Calculated properties

* C22H10Cl4N2 (P-1), at 1 GPa: DD-RSH-CAM calculated direct gap Eg,dir 2.959 eV